First-principles data

We ran DFT (LDA) on Y3Lu3Ta2O14 (space group C2, No. 5) and found that its calculated band gap is 3.36 eV. When Ni3Ag3Sn2 (space group P4mm, No. 99) ((001) plane strained biaxially by -2.4%) is calculated with DFT-PBEsol (remark: doubtful), the elastic strain energy is 3.714 meV/atom. We ran r2SCAN-L on PtAl (space group R-3m, No. 166) and found that its density of states within about 0.2 eV of the Fermi energy is 0.350 states/eV per atom and its average Fermi velocity is 8.577 10⁵ m/s. We ran DFT-PBEsol on ordered Al0.5Ga0.5N (space group P3m1, No. 156) and found that its G_VRH is 113.3 GPa, its Young's modulus (Voigt–Reuss–Hill average) is 285.0 GPa, its stiffness matrix element C11 is 363.0 GPa, its stiffness matrix element C12 is 132.5 GPa and its stiffness matrix element C13 is 98.49 GPa.